Calculated properties

CuNi2In (I-4m2) (on the lattice of PtNi2In) was studied in AM05, where its electronic DOS in a window of about ±0.2 eV centered on the Fermi energy equals 0.681 states/eV per atom, its ⟨vF⟩ equals 4.303 10⁵ m/s and its largest local magnetic moment (spin contribution) equals 0.000 μB.
Within r2SCAN, V (Im-3m) (+2.25% uniaxial strain along [111], other dimensions held) is found to have an electronic DOS in a window of about ±0.2 eV centered on the Fermi energy of 1.742 states/eV per atom, a ⟨vF⟩ of 3.979 10⁵ m/s, an elastic strain energy of 4.598 meV per atom and an applied uniaxial stress (σ > 0 for tension) of 4.940 GPa.
ordered VSe₁.₅Te₀.₅ (R3m) was studied in LDA, where its electronic DOS in a window of about ±0.2 eV centered on the Fermi energy equals 0.486 states/eV per atom, its spin polarization P close to the Fermi level equals -52.06 % and its largest local magnetic moment (spin contribution) equals 0.930 μB.
Sc2ZrPd (P4/mmm) was studied in LDA, where its electronic DOS in a window of about ±0.2 eV centered on the Fermi energy equals 1.155 states/eV per atom and its ⟨vF⟩ equals 2.927 10⁵ m/s.
MoPd₇ (I4/mmm) (under biaxial strain of -0.75% in the (100) plane) was studied in HSE06, where its electronic DOS in a window of about ±0.2 eV centered on the Fermi energy equals 0.637 states/eV per atom, its elastic strain energy equals 1.275 meV per atom and its average of the two in-plane principal stresses (tension taken as positive) equals -1.750 GPa.
Fe₄Ti₃Si (Im3̄m) (at 15 GPa) was studied in WC, where its electronic DOS in a window of about ±0.2 eV centered on the Fermi energy equals 0.172 states/eV per atom.
β-WP₂ (+2.4% [100]/[001] shear strain) was studied in r2SCAN, where its electronic DOS in a window of about ±0.2 eV centered on the Fermi energy equals 0.168 states/eV per atom, its elastic strain energy equals 4.382 meV per atom and its σ_shear equals 3.941 GPa.
Mn₂Fe₃Tl₄ (P3̄m1) (at 12 GPa) was studied in vdW-DF-cx, where its electronic DOS in a window of about ±0.2 eV centered on the Fermi energy equals 0.709 states/eV per atom, its spin polarization P close to the Fermi level equals -48.38 % and its largest local magnetic moment (spin contribution) equals 3.139 μB.
TaFeIrNi (Pmmm) was studied in PBEsol+SOC, where its electronic DOS in a window of about ±0.2 eV centered on the Fermi energy equals 0.606 states/eV per atom, its largest local magnetic moment (spin contribution) equals 1.672 μB and its largest absolute orbital contribution to an atom's magnetic moment equals 0.044 μB.
Within MN15-L, Nb₃Si₂ (P4/mbm) (-3% (110) biaxial strain, out-of-plane dimension fixed) is found to have an electronic DOS in a window of about ±0.2 eV centered on the Fermi energy of 0.641 states/eV per atom.
BaCuSO (Pmmm) (uniaxial ε_[001] = +1.5%, ε⊥ = 0) was studied in HSE06, where its electronic DOS in a window of about ±0.2 eV centered on the Fermi energy equals 0.218 states/eV per atom, its ⟨vF⟩ equals 6.843 10⁵ m/s, its elastic strain energy equals 1.332 meV per atom and its applied uniaxial stress (σ > 0 for tension) equals 1.386 GPa.
Within r2SCAN, Nb₃V (Cmcm) (uniaxial ε_[001] = -3%, ε⊥ = 0) is found to have an electronic DOS in a window of about ±0.2 eV centered on the Fermi energy of 1.396 states/eV per atom, an elastic strain energy of 13.23 meV per atom and an applied uniaxial stress (σ > 0 for tension) of -8.228 GPa.